{"compound": "ordered Ga0.875Al0.125As", "space_group": "F-43m, no. 216", "system": "interstitial K, ordered phase of the alloy", "method": "DD-RSH-CAM", "shortest K–Ga bond length, q = +1 [Å]": 2.71}